DFT results

With MACE-MPA-0 (machine-learned potential), we obtain for GaAl2P2N (space group P3m1, no. 156) a Voigt–Reuss–Hill shear modulus of 45.55 GPa, a modulus of elasticity (Hill average) of 118.8 GPa, a C11 of 151.5 GPa, a C12 of 64.31 GPa, a C13 of 66.51 GPa and a C33 of 227.4 GPa. With Stillinger-Weber (force field), we obtain for ordered Cd0.6Zn0.4S0.8Se0.2 (space group R3m, no. 160) a Voigt–Reuss–Hill shear modulus of 37.55 GPa, a modulus of elasticity (Hill average) of 95.92 GPa, a C11 of 126.6 GPa, a C12 of 46.18 GPa, a C13 of 42.76 GPa and a C33 of 129.1 GPa.